Simulation summary

| formula | symmetry | theory | remark | result |
|---|---|---|---|---|
| Al<sub>3</sub>Au<sub>2</sub>IrTi<sub>2</sub>Hf | Amm2, no. 38 | SevenNet-0 (machine-learned potential) | - | formation energy -0.66 eV per atom |
| Al<sub>4</sub>SeS<sub>3</sub>H<sub>4</sub> | P1, no. 1 | r²SCAN | doubtful | hole mass (harmonic mean over directions) 2.626 m_e |